Simulation summary

Nb2Mo2S3Se5 (Cm), sheet, 2 layers
functional: HSE06+D3(BJ)
remark: doubtful
electron affinity: 5.77 eV

(110)-oriented ordered MgS0.5Te0.5 surface (I-42d, No. 122), 10.7 Å slab
functional: PBEsol
electron affinity: 3.34 eV

Br6InRh (C2, No. 5), 2D sheet, 2 ML
functional: sX-LDA
electron affinity: 4.70 eV

CoO8Cl2, Br substituting for Cl in a sheet, 1 in 6
functional: PBEsol
electron affinity: 6.61 eV

CsAlSe2 (Ama2), (110) surface, 8.3 Å film
functional: r²SCAN+D4
electron affinity: 2.39 eV

(010)-oriented ordered Mg0.25Cd0.25Zn0.5Se surface (Cm, No. 8), 6.2 Å slab
functional: HISS
electron affinity: 3.37 eV

(010)-oriented CsPdRbSe2 surface (Imm2, No. 44), 15.2 Å slab
functional: HSE06
electron affinity: 3.05 eV

(110)-oriented FH4Na5 surface (C2/m, No. 12), 9.5 Å slab
functional: PBEsol
electron affinity: 1.26 eV

(100)-oriented orthorhombic perovskite AlO3Sc surface, 10.4 Å slab
functional: LDA
electron affinity: 3.57 eV

θ-Al2O3 (C2/m), (100) surface, 5.7 Å film
functional: PBEsol
electron affinity: 2.75 eV
expt.: Al2O3 (phase not stated): electron affinity = 1 eV

InS2Sc, (11-20)-oriented slab, thickness ≈ 7 Å, indices referred to the ordered cell, Se substituted for the outermost S
functional: r2SCAN
electron affinity: 3.61 eV

(001)-oriented AlSb surface (P42/mnm, No. 136), 10.9 Å slab
functional: PBEsol
electron affinity: 4.18 eV
expt.: AlSb (zincblende, F-43m): electron affinity = 3.6 eV (300 K)

(110)-oriented Br5InTl4 surface (I4/m, No. 87), 7.3 Å slab
functional: HSE06
electron affinity: 2.40 eV

(11-20)-oriented BrCsF6 surface (R-3m, No. 166), 14.4 Å slab
functional: r2SCAN
electron affinity: 4.35 eV

(100)-oriented CdMg2Se2Te surface (Cmc21, No. 36), 19.6 Å slab
functional: HLE16
electron affinity: 4.10 eV

(001)-oriented CaF6Ti surface (Fm-3m, No. 225), 8.2 Å slab
functional: HISS
electron affinity: 3.94 eV